{"compound": "TiRe(100) (Pm-3m)/PbPo(100) (Fm-3m) interface", "method": "r²SCAN+rVV10", "minimum interfacial distance [Å]": 2.75, "interface dipole [eV]": 0.914}
{"compound": "Ag(111) (Fm-3m)/Cu2O(111) (Pn-3m) interface", "method": "r²SCAN+rVV10", "minimum interfacial distance [Å]": 2.22, "interface dipole [eV]": -0.314}
{"compound": "Fm-3m Co2FeGa(100) on P-3m1 Ba3MgNb2O9(01-11)", "method": "r²SCAN+rVV10", "minimum interfacial distance [Å]": 1.88, "interface dipole [eV]": 0.123}
{"compound": "PdCu3(100) (Pm-3m)/TaB(010) (Cmcm) interface", "method": "r²SCAN+rVV10", "minimum interfacial distance [Å]": 2.52}
{"compound": "Mo2N(001) (I4_1/amd)/ScNiSb(100) (F-43m) interface", "method": "r²SCAN+rVV10", "minimum interfacial distance [Å]": 2.61, "interface dipole [eV]": -0.00827}
{"compound": "Pt(111) (Fm-3m)/ScAl3N4(010) (Cm) [wurtzite (11-20)] interface", "method": "r²SCAN+rVV10", "minimum interfacial distance [Å]": 2.02, "interface dipole [eV]": 1.80}
{"compound": "Bi3Se4(0001) (R-3m)/CaF2(111) (Fm-3m) interface", "method": "r²SCAN+rVV10", "minimum interfacial distance [Å]": 3.10, "interface dipole [eV]": 0.00117}
{"compound": "MnAs(10-10) (P6_3/mmc)/CdZnTe2(100) (P-4m2) [zincblende (110)] interface", "method": "r²SCAN+rVV10", "minimum interfacial distance [Å]": 2.40, "interface dipole [eV]": 0.275}
{"compound": "Al(110) (Fm-3m)/BAsO4(100) (I-4) interface", "method": "r²SCAN+rVV10", "minimum interfacial distance [Å]": 1.74, "interface dipole [eV]": -1.10}
{"compound": "Au(111) (Fm-3m)/TlAlF4(001) (P4/mmm) interface", "method": "r²SCAN+rVV10", "minimum interfacial distance [Å]": 2.98, "interface dipole [eV]": 0.874}
{"compound": "Fd-3m TiW(110) [bcc (110)] on I41/amd HfSiO4(101)", "method": "r²SCAN+rVV10", "minimum interfacial distance [Å]": 2.07, "interface dipole [eV]": 2.33}
{"compound": "NdZn(110) (Pm-3m)/InSe(0001) (P-6m2) interface", "method": "r²SCAN+rVV10", "minimum interfacial distance [Å]": 2.44, "interface dipole [eV]": -1.97}